When gaseous SiHMe2 (name: hydridodimethylsilicon) is calculated with ωB97X-D3(BJ), the energy of zero-point vibrations is 2.211 eV.
We ran r²SCAN on a Te-on-O substitution (Te_O) in baddeleyite-type hafnium oxide (3-coordinate O site, mean O–Hf bond length 2.08 Å, spin-only moments 1 μB (charge +1) and 0 μB (charge 0)) (remark: it has rearranged away from the named sites; one charge is never the lowest (negative U); the host also self-traps holes; such values missed their lab check) and found that its emission FWHM at 0 K for hole capture in charge state 0 is 0.44 eV.
When the aqueous cleavage of the Ti-N bond of Ti(NH2)3-NHTi(NH2)3 (a cluster model of a nitrogen-rich nitride of Ti) by OH⁻ (3 extra explicit H2O, [etchant] = 1 M, hydrolysis pathway) is calculated with ωB97M-V/C-PCM//B3LYP-D4 (remark: this method missed its lab check; includes the metal's uptake of water; the metal may hold too few waters; forms with a further bridge, which can be much lower, were left out), the relative Gibbs energy of the pre-reactive complex (25 °C, separated reactants as zero) is -259.6 kJ mol⁻¹, the free energy barrier to Ti–N bond breaking measured from the isolated reactants at 25 °C is -226.4 kJ mol⁻¹ and the Gibbs free energy of the product complex relative to the separated reactants at 25 °C is -257.0 kJ mol⁻¹.
When the reactant complex of the gas-phase oxidative addition RhCp(CO) + SiH2Cl2 → Rh(SiH2Cl)CpCl(CO) (singlet) is calculated with r2SCAN-D4//ωB97X-D3(BJ) (remark: not checked against measurements), the enthalpy relative to the separated reactants at 298 K is -77.3 kJ mol⁻¹.
When an O atom (bonded to 1 In, 1 Ga and 1 Zn; 3.44 Å from the defect) at interstitial H (charge -1; as H on metal; nearest metals Ga at 1.6 Å, In at 2.4 Å, Zn at 2.9 Å, Ga at 2.9 Å and Ga at 3.0 Å) in a-InGaZnO (In:Ga:Zn = 1:3:6) is calculated with r²SCAN (remark: not checked against measurements; a learned potential made the glass; usually not the lowest form at this charge; without the cell's charged background, about 0.2 eV higher per unit of positive charge; with the core hole its sign may differ), the initial-state O 1s core-level binding energy shift relative to the O average in the defect-free film is 0.06 eV and the initial-state oxygen 1s core-electron binding energy minus that of the same atom without the defect is 0.04 eV.
We ran scalar-relativistic r2SCAN on an isolated system of one neutral niobium atom and one neutral technetium atom (classical trajectories on the repulsive branch of the lowest potential curve found, Tc impinging on stationary Nb, laboratory impact energy) (remark: not checked against measurements) and found that its nuclear stopping cross section per target atom at a projectile energy of 205 eV is 444 eV Å², its nuclear stopping cross section per target atom at a projectile energy of 616 eV is 910 eV Å², its nuclear stopping cross section per target atom at a projectile energy of 2054 eV is 1780 eV Å² and its nuclear stopping cross section per target atom at a projectile energy of 6161 eV is 2820 eV Å².
When amorphous indium gallium zinc oxide (In:Ga:Zn = 4:1:1 in atomic ratio) with interstitial oxygen (where at net charge 0 the defect is a peroxide dumbbell, its two O ends bound to In at 2.22/2.30/2.30 Å and 2.16/2.17 Å respectively) is calculated with DD-PBE0 (remark: a learned potential made the glass; not checked against measurements, and a related check on crystals missed; a single hole may be bound too weakly; one site in one model; includes a lasting rearrangement of the glass), the transition level ε(1-/0) measured down from the CBM is 0.42 eV, the transition level ε(2-/1-) measured down from the CBM is 1.39 eV, the transition level ε(1-/0) measured from the VBM is 2.45 eV and the transition level ε(2-/1-) measured from the VBM is 1.47 eV.
When Si–Ge bond cleavage in Si(GeH3)2(OH)-GeH3 (a cluster model of SiGe) by HF in aqueous solution (extra explicit waters: 3, etchant: 1 M, mechanism: associative) is calculated with LC-ωPBE-D3(BJ)/SMD//B3LYP-D4 (remark: this method missed its lab check; ωB97M-V's barriers for Ge and SiGe are far above those from measured etch rates), the free energy of activation ΔG_act (25 °C, max. rise from reactants or any prior minimum) is 92.7 kJ mol⁻¹ and the base-10 logarithm of the per-bond Eyring rate in s⁻¹ at 25 °C and an etchant concentration of 1 mol L⁻¹ is -3.4.
When H atom transfer from adsorbed CH3N(CH2)CH3 to the Al-terminated Al3Ti(110) surface, leaving CH3N(CH)CH3* is calculated with rev-vdW-DF2 (remark: this method missed its lab check), the activation barrier relative to the adsorbed reactant is 0.97 eV.
We ran r2SCAN+rVV10 on the etch step *ReO3 + *F → ReO3F(g) (the Re is an adatom, and takes F from the terrace) on Re(0001) with 8.6 F per nm² on its terrace (1.05 nm² cell) (remark: not checked against measurements) and found that its reaction energy to the adsorbed product in its most stable configuration found is 0.51 eV.
We ran r2SCAN ΔSCF on a Ga atom (neighbours O at 1.79, 1.82, 1.83 and 1.90 Å; nearest metal Zn at 3.16 Å) in a-InGaZnO (In:Ga:Zn = 3:1:1) (pristine structure from quench run 4) (remark: not checked against measurements; a learned potential made the glass) and found that its core-electron binding energy shift ΔCEBE of Ga 2p from the Ga mean in the defect-free film is -0.17 eV.
When an isolated system of one neutral nitrogen atom and one neutral rhodium atom (Φ = V/VC, with VC the bare-nucleus Coulomb repulsion, lowest electronic state found) is calculated with scalar-relativistic r2SCAN (remark: not checked against measurements), the Coulomb screening factor for atoms 0.45 Å apart is 0.0858, the Coulomb screening factor for atoms 0.5 Å apart is 0.0709, the Coulomb screening factor for atoms 0.6 Å apart is 0.0470, the Coulomb screening factor for atoms 0.7 Å apart is 0.0296, the Coulomb screening factor for atoms 0.8 Å apart is 0.0183 and the Coulomb screening factor for atoms 0.9 Å apart is 0.0110.
We ran transition-state theory on HSE06-D3(BJ)//r2SCAN+rVV10 on the reaction O-H* + O-Hf(OH)3* → (O)2Hf(OH)2* + H2O (condensation; following O-H* + HfCl4 → O-HfCl3* + HCl and then O-HfCl3* + H2O → O-HfCl2(OH)* + HCl and then O-HfCl2(OH)* + H2O → O-HfCl(OH)2* + HCl and then O-HfCl(OH)2* + H2O → O-Hf(OH)3* + HCl; the grafted Hf is bonded to one O and one OH of the surface) on amorphous SiO2 with 4.1 OH/nm² (lateral cell area of 1.45 nm²) (remark: not checked against measurements; may be largely strain; one patch of a glass that a learned potential made; the products lie above the transition state) and found that its common logarithm of the reaction rate constant over the barrier (s⁻¹) at T = 100 °C is 6.5, its common logarithm of the reaction rate constant over the barrier (s⁻¹) at T = 200 °C is 7.6, its common logarithm of the reaction rate constant over the barrier (s⁻¹) at T = 300 °C is 8.4 and its common logarithm of the reaction rate constant over the barrier (s⁻¹) at T = 400 °C is 8.9.
We ran transition-state theory on rev-vdW-DF2//r2SCAN+rVV10 on the reaction Mo(PhEt)2 → C16H19Mo* + H* (by C-H scission; Mo(PhEt)2 = bis(ethylbenzene)molybdenum) at a full inhibitor layer of pyridine (bound by pyridine → C5H4N* + ½ H2; 4.6 per nm²), less one molecule per cell, on clean (110) facet of Mo (lateral cell area 1.54 nm², under 10 Pa of gas) (remark: not checked against measurements; a spectator ligand has slipped on or left its metal; with estimated vibrations) and found that its Ea(from adsorbed state, 250 °C) in the Arrhenius rate law is 1.43 eV, its log10 of the first-order rate constant for reaction of the adsorbed species, in s⁻¹, at 250 °C is -1.3 and its log10(k_−1/s⁻¹) for the reverse step at 250 °C is 1.3.
When the surface reaction NH3(ads) + Cl(ads) → NH2(ads) + HCl(ads) on Rh(111) bearing 4.0 preadsorbed Cl per nm² (lateral cell area: 1.01 nm²) is calculated with rev-vdW-DF2 (remark: this method missed its lab check on clean surfaces' barriers; only an estimate, as no saddle converged), the activation energy relative to the separately adsorbed reactants is 1.67 eV.
We ran RPBE on rescaled PBEsol geometries on the step along [011] on the Al-ended (100) surface of NiAl (Pm-3m) (unreconstructed, one layer high, from the vicinal (2 -1 1) surface with terraces 4.0 Å wide, lowest-energy edge termination in PBEsol at midway chemical potentials, whose least coordinated atom is Al with 6 neighbours, stoichiometric) (remark: rough, as it depends on the slab's thickness; such dipoles came out smaller than the few measured ones) and found that its step dipole per period along the edge (positive values lower the work function) is -0.035 D.